crystal; symmetry; theory; remark; formation energy from the elements [eV per atom]
LiMgTlO₃; Imm2; LDA; doubtful: it includes the strain energy of another functional's geometry; -1.9
Au2AgZn; Cmmm; LDA; -; -0.1
ZrVB₄; Immm; LDA; doubtful: it includes the strain energy of another functional's geometry; -0.8
PtAl₄; I4/mmm; LDA; -; -0.4
LaScGe2; Amm2; AM05; -; -0.8
Ga2PSb; Cm; PBEsol+D3; doubtful: it includes the strain energy of another functional's geometry; -0.2
YTlSSe; P-6m2; r2SCAN+rVV10; -; -1.7
Bi₂PS; R3̄m; optB88-vdW; -; -0.2
CuAu₂In₄; R3̄m; PET-OMat-S (machine-learned potential); -; -0.2
In₃Ga₂P₅; R3m; PET-OMat-S (machine-learned potential); -; -0.3
Ca₄PbTeSe₄; I4/m; r2SCAN+rVV10; -; -1.9
IrCuGa₄; P4/mmm; GGA-PBEsol; -; -0.2